Simulation summary

CH4/OH:4H-SiC(0001), with each top-layer Si bonded to a single OH (adsorbed without dissociation, 1.02/nm²) was studied in rev-vdW-DF2//r2SCAN+rVV10 (remark: not checked against measurements; an idealized termination), where its adsorbate binding energy Eb (more negative = stronger binding) equals -0.11 eV.
RuCp2 adsorbed on Ru(0001), with a full layer of H in fcc hollows (adsorbed without dissociation, 0.99/nm²) was studied in r2SCAN+rVV10 (remark: not checked against measurements), where its adsorbate binding energy Eb (more negative = stronger binding) equals -0.61 eV.
Within ωB97M-V//r2SCAN+rVV10, dichloro(tetramethylethylenediamine)cobalt adsorbed on α-cristobalite SiO2(101) with 4.9 single silanols per nm² (adsorbed without dissociation, 0.61/nm²) (remark: the same calculation in r2SCAN+rVV10 missed its lab check) is found to have an adsorbate binding energy Eb (more negative = stronger binding) of -1.29 eV.
Within ωB97M-V//r2SCAN+rVV10, CoCp2 adsorbed on bare α-Al2O3(0001) (adsorbed without dissociation, 0.73/nm²) (remark: not checked against measurements; partly dissociated, with a bond stretched by over 18%; a dense layer's value rather than a lone molecule's) is found to have an adsorbate binding energy Eb (more negative = stronger binding) of -1.68 eV.
Mo(C6H6)2 adsorbed on Mo(110) precovered with 11.4 H per nm² (1.75 nm² cell) was studied in optB88-vdW//rev-vdW-DF2 (remark: the same calculation in rev-vdW-DF2 missed its lab check on clean surfaces), where its adsorption energy ΔE_ads (exothermic negative) equals -1.54 eV and its coverage-induced change in adsorption energy from the clean surface (positive if weaker) equals 0.35 eV.
Within RPBE//rev-vdW-DF2, CH3C(CH2)CH3 adsorbed on Si-terminated t-MoSi2(112) (remark: the same calculation in rev-vdW-DF2 missed its lab check) is found to have an adsorption energy ΔE_ads (exothermic negative) of -0.23 eV and a reaction energy of formation from gaseous CH4 and gaseous H2 of 3.45 eV.
Within RPBE//rev-vdW-DF2, Hdmap adsorbed on Ni(111) (Hdmap: 1-dimethylamino-2-propanol) (remark: the same calculation in rev-vdW-DF2 missed its lab check) is found to have an adsorption energy ΔE_ads (exothermic negative) of 0.40 eV and a formation energy relative to CH4(g), H2O(g), NH3(g) and H2(g) of 6.03 eV.
TiCl4 adsorbed on bare anatase TiO2(001) (coverage 0.78 per nm², intact) was studied in rev-vdW-DF2//r2SCAN+rVV10 (remark: not checked against measurements; partly dissociated, with a bond stretched by over 18%; the real surface's reconstruction is left out; at best metastable, as a reacted form is lower in r2SCAN+rVV10; a bond of the surface opens), where its adsorbate binding energy Eb (more negative = stronger binding) equals -2.94 eV.
Within RPA@PBEsol//r2SCAN+rVV10, AlCl3 adsorbed on bare MgO(100) (coverage 0.71 per nm², intact) (remark: not checked against measurements; counts from the monomer, though the vapour can be largely dimers) is found to have an adsorbate binding energy Eb (more negative = stronger binding) of -2.58 eV.
Within RPBE-D3//r2SCAN+rVV10, GaMe3 adsorbed on fluorinated wurtzite ZnO(10-10), with 11.9 F per nm² (coverage 0.75 per nm², intact) (remark: not checked against measurements; partly dissociated, with a bond stretched by over 18%; the surface is metastable, as it has a lower form; at best metastable, as a reacted form is lower in r2SCAN+rVV10; a bond of the surface opens) is found to have an adsorbate binding energy Eb (more negative = stronger binding) of -0.88 eV.
NF3 adsorbed on bare monoclinic HfO2(-111) (coverage 0.76 per nm², intact) was studied in ωB97M-V//r2SCAN+rVV10 (remark: not checked against measurements; at best metastable, as a reacted form is lower in r2SCAN+rVV10), where its adsorbate binding energy Eb (more negative = stronger binding) equals -0.50 eV.
CoCp(CO)2 adsorbed on bare monoclinic ZrO2(-111) (adsorbed without dissociation, 0.75/nm²) was studied in r2SCAN+rVV10 (remark: not checked against measurements), where its adsorbate binding energy Eb (more negative = stronger binding) equals -1.53 eV.
AlHMe2 adsorbed on Si0.5Ge0.5(100)-(2×1), with one H on each dimer atom (coverage 0.82 per nm², intact) was studied in RPBE-D3//r2SCAN+rVV10 (remark: not checked against measurements; one random arrangement of the alloy; counts from the monomer, though the vapour can be largely dimers), where its adsorbate binding energy Eb (more negative = stronger binding) equals -0.58 eV.
Within r2SCAN+rVV10, HNMe2 adsorbed on Si(110), with one H on each top Si atom (adsorbed without dissociation, 0.80/nm²) (remark: not checked against measurements) is found to have an adsorbate binding energy Eb (more negative = stronger binding) of -0.33 eV.
CH3CH2CH2CH3 on the (211) surface of rhodium was studied in rev-vdW-DF2 (remark: this method missed its lab check), where its adsorption energy ΔE_ads (exothermic negative) equals -0.65 eV and its reaction energy of formation from gaseous CH4 and gaseous H2 equals 1.30 eV.
Within r2SCAN+rVV10, B2H6 at the β-Si3N4(0001) surface with F and NH densities of 6.0 and 6.0 per nm² (adsorbed without dissociation, 0.67/nm²) (remark: not checked against measurements) is found to have an adsorbate binding energy Eb (more negative = stronger binding) of -0.29 eV.
Si3H8 adsorbed on Si-terminated TaSi2(10-12) precovered with 9.2 Cl per nm² (1.53 nm² cell) was studied in RPBE//rev-vdW-DF2 (remark: the same calculation in rev-vdW-DF2 missed its lab check on clean surfaces; the surface itself rearranges; it may split as it lands; may include a further rebuilding of the surface; the layer is metastable), where its adsorption energy ΔE_ads (exothermic negative) equals 0.25 eV.
Within r2SCAN+rVV10 in VASP, HfCp2Me2 adsorbed on bare Cu2O(111) (coverage 0.81 per nm², intact) (remark: not checked against measurements; the surface is metastable, as it has a lower form; at best metastable, as a reacted form is lower in r2SCAN+rVV10) is found to have an adsorbate binding energy Eb (more negative = stronger binding) of -1.81 eV.
Within HSE06-D3//r2SCAN+rVV10, adsorbed HF on a-Si2N2O with coverages of 1.7 nm⁻² NH2, 3.4 nm⁻² OH and 3.4 nm⁻² NH (adsorbed without dissociation, 0.85/nm²) (remark: not checked against measurements; one small patch, and a learned potential made the glass; the surface is metastable, as it has a lower form) is found to have an adsorbate binding energy Eb (more negative = stronger binding) of -0.84 eV.
Br2 adsorbed on Ir(111), with a quarter layer of O in fcc hollows (2×2) (coverage 0.98 per nm², intact) was studied in RPBE (remark: not checked against measurements; at best metastable, as a reacted form is lower in r2SCAN+rVV10), where its adsorbate binding energy Eb (more negative = stronger binding) equals -0.48 eV.
aniline adsorbed on bare α-MoO3(010) (adsorbed without dissociation, 0.77/nm²) was studied in RPBE-D3//r2SCAN+rVV10 (remark: the gap nearly closes, so it's sensitive to the cell and method), where its adsorbate binding energy Eb (more negative = stronger binding) equals -0.71 eV.
Within RPBE//rev-vdW-DF2, Al(CH3)3 adsorbed on Al-terminated RuAl(100) precovered with 1.2 (EtCp) per nm² (slab cell with a surface area of 1.61 nm²) (remark: the same calculation in rev-vdW-DF2 missed its lab check on clean surfaces; the search may have missed a lower arrangement of the layer) is found to have an adsorption energy ΔE_ads (exothermic negative) of -0.13 eV.
Within vdW-DF2, SiMe3(NH2) adsorbed on bare Cu(111) (adsorbed without dissociation, 1.14/nm²) (remark: the same calculation in r2SCAN+rVV10 missed its lab check) is found to have an adsorbate binding energy Eb (more negative = stronger binding) of -0.61 eV.
Within r2SCAN+rVV10, the HCOOH/AlN(10-10) adsorption system with a bare substrate (adsorbed without dissociation, 1.08/nm²) (remark: not checked against measurements; at best metastable, as a reacted form is lower in r2SCAN+rVV10) is found to have an adsorbate binding energy Eb (more negative = stronger binding) of -2.48 eV.
Within rev-vdW-DF2, HBr on Si-terminated C54-TiSi2(111) (remark: this method missed its lab check) is found to have an adsorption energy ΔE_ads (exothermic negative) of -0.26 eV.
Within r2SCAN+rVV10//rev-vdW-DF2, SiH2Cl2 adsorbed on Si-terminated NbSi2(10-12) precovered with 5.2 I per nm² (slab cell with a surface area of 1.53 nm²) (remark: the same calculation in rev-vdW-DF2 missed its lab check on clean surfaces; the surface itself rearranges) is found to have an adsorption energy ΔE_ads (exothermic negative) of -0.53 eV.